Computed values

PBEsol on rescaled r2SCAN geometries predicts that a freestanding nanowire (growth direction [2-1-10], diameter 0.85 nm) of Ni2Al3 in P-3m1 (17 atoms/cell, cell formula Al10Ni7, 300 K, I ∥ wire axis) (remark: not checked against measurements) has a ballistic conductance of 3.49 G₀, a ballistic electrical conductance divided by cross-section area of 0.472 ×10¹⁵ S/m², a ballistic conductance per unit area relative to bulk of 0.792 and a (σ/τ)/(σ/τ)_bulk at equal constant τ of 0.297.
RPBE on rescaled r2SCAN geometries gives a freestanding nanowire (growth direction [100], diameter 0.62 nm) of TaC in Fm-3m (12 atoms/cell, cell formula Ta6C6, 300 K, I ∥ wire axis) (remark: not checked against measurements) a ballistic conductance for a Fermi level shift of -0.2 eV of 3.00 G₀, a ballistic conductance for a Fermi level shift of -0.1 eV of 3.11 G₀, a ballistic conductance for a Fermi level shift of +0.1 eV of 3.51 G₀ and a ballistic conductance for a Fermi level shift of +0.2 eV of 3.84 G₀.
r²SCAN gives a free-standing 1.46 nm diameter [110] nanowire of PtAl2 in Fm-3m (41 atoms per repeat, as Al27Pt14, 300 K, current along the wire) (remark: not checked against measurements) a ballistic conductance for a Fermi level shift of -0.2 eV of 10.0 G₀, a ballistic conductance for a Fermi level shift of -0.1 eV of 9.54 G₀, a ballistic conductance for a Fermi level shift of +0.1 eV of 9.32 G₀ and a ballistic conductance for a Fermi level shift of +0.2 eV of 10.6 G₀.
PBEsol + non-self-consistent spin-orbit coupling on rescaled r2SCAN geometries predicts that a freestanding nanowire (growth direction [0001], diameter 1.24 nm) of Pd2Si in P-62m (30 atoms/cell, cell formula Pd20Si10, 300 K, I ∥ wire axis) (remark: not checked against measurements) has a ballistic conductance for a Fermi level shift of -0.2 eV of 7.79 G₀, a ballistic conductance for a Fermi level shift of -0.1 eV of 6.06 G₀, a ballistic conductance for a Fermi level shift of +0.1 eV of 4.48 G₀ and a ballistic conductance for a Fermi level shift of +0.2 eV of 5.24 G₀.
PBEsol + non-self-consistent spin-orbit coupling on rescaled r2SCAN geometries predicts that a freestanding nanowire (growth direction [110], diameter 1.07 nm) of AuAl2 in Fm-3m (21 atoms/cell, cell formula Al14Au7, 300 K, I ∥ wire axis) (remark: not checked against measurements; partly reconstructed from the ideal cut) has a ballistic conductance of 6.34 G₀, a ballistic electrical conductance divided by cross-section area of 0.552 ×10¹⁵ S/m², a ballistic conductance per unit area relative to bulk of 0.829 and a (σ/τ)/(σ/τ)_bulk at equal constant τ of 0.516.
PBEsol on rescaled r2SCAN geometries gives a free-standing 0.76 nm diameter [100] nanowire of HfN in Fm-3m (18 atoms per repeat, as Hf9N9, 300 K, current along the wire) (remark: not checked against measurements) a ballistic conductance for a Fermi level shift of -0.2 eV of 5.10 G₀, a ballistic conductance for a Fermi level shift of -0.1 eV of 5.85 G₀, a ballistic conductance for a Fermi level shift of +0.1 eV of 8.31 G₀ and a ballistic conductance for a Fermi level shift of +0.2 eV of 9.60 G₀.
PBEsol on rescaled r2SCAN geometries predicts that a freestanding nanowire (growth direction [111], diameter 2 nm) of IrAl in Pm-3m (122 atoms/cell, cell formula Al61Ir61, 300 K, I ∥ wire axis) (remark: not checked against measurements) has a ballistic conductance of 9.43 G₀, a ballistic electrical conductance divided by cross-section area of 0.232 ×10¹⁵ S/m², a ballistic conductance per unit area relative to bulk of 0.714 and a (σ/τ)/(σ/τ)_bulk at equal constant τ of 0.294.